{"compound": "hexagonal Ni₆Ge₂Si", "space_group": "P6̄2m", "method": "optPBE-vdW", "calculated band gap [eV]": 0.00}
{"compound": "cubic Cu₅Sn", "space_group": "F4̄3m", "system": "neutral vacant Cu site (6-fold site), 24-atom cell, Cu-rich", "method": "r2SCAN+D3(BJ)-ATM", "formation energy [eV]": 0.78}
{"compound": "ferroelectric lithium niobate", "space_group": "R3c", "system": "Ge incorporated on the Li sublattice, 1 in 8", "method": "r2SCAN+rVV10", "substitution energy [eV]": 5.09}
{"compound": "tetragonal NbNi₂(001) slab", "space_group": "I4/mmm", "system": "11.7 Å film", "method": "DFT (r2SCAN)", "surface energy [J/m²]": 2.61}